First-principles data

When neutral Li(i) in monoclinic HgGa2S2Se2 [C2, monoclinic] (relative to the pure elements, supercell of 35 atoms) is calculated with r²SCAN+D3(BJ) (remark: doubtful: it includes the strain energy of another functional's geometry), the formation energy is -1.1 eV. When neutral In(Ga) (site 4 of 4) in triclinic ordered In0.5Ga0.5P0.75As0.25 [P1, triclinic] (relative to the pure elements, supercell of 32 atoms) is calculated with DFT-PBEsol, the formation energy is 0.4 eV. We ran optB88-vdW on neutral H(i) in cubic ordered Ba0.5Sr0.5Mg2 [F-43m, cubic] (relative to the pure elements, supercell of 24 atoms) (remark: doubtful: it includes the strain energy of another functional's geometry) and found that its formation energy is -0.4 eV. When a neutral H interstitial in Ba2AuP [R-3m] (28-atom cell, from the pure elements) is calculated with DFT-HSE06 (remark: doubtful: it includes the strain energy of another functional's geometry), the formation energy is 0.1 eV. When neutral Vac(Y) in monoclinic Y2ZrO5 [C2/c, monoclinic] (relative to the pure elements, supercell of 32 atoms) is calculated with optPBE-vdW (remark: doubtful: it includes the strain energy of another functional's geometry), the formation energy is 13.2 eV. We ran DFT-PBEsol on a neutral N vacancy (next to 1 Sc and 5 Y) in YScN2 [C2/m] (32-atom cell, from the pure elements) and found that its formation energy is 3.3 eV. When neutral Vac(Si) in clinohedrite (CaH2ZnSiO5) (relative to the pure elements, supercell of 40 atoms) is calculated with DFT-r2SCAN, the formation energy is 13.4 eV. When neutral Vac(Ba) (site 1 of 4) in triclinic Ba8SrPt4 [P-1, triclinic] (relative to the pure elements, supercell of 26 atoms) is calculated with optPBE-vdW (remark: doubtful: it includes the strain energy of another functional's geometry), the formation energy is 2.4 eV. When neutral Vac(Zn) (site 5 of 5) in orthorhombic ordered Cd0.125Zn0.875Se0.25Te0.75 [Pmm2, orthorhombic] (relative to the pure elements, supercell of 32 atoms) is calculated with DFT-r2SCAN, the formation energy is 2.8 eV. We ran DFT-HSE06 on neutral Vac(In) in cubic Cu7In [Fm-3m, cubic] (In-rich limit, 32-atom supercell) (remark: doubtful: it includes the strain energy of another functional's geometry) and found that its formation energy is 1.0 eV. We ran PET-MAD-S 1.6 (machine-learned potential) on a neutral Te-on-In antisite (6-fold site) in a sheet of BiIn3Te6 (40-atom cell, from the pure elements) and found that its formation energy is 1.6 eV. We ran PET-MAD-S 1.6 (machine-learned potential) on neutral Vac(Ge) in trigonal Ba2Au6Ge3 [P31m, trigonal] (relative to the pure elements, supercell of 33 atoms) and found that its formation energy is 0.6 eV.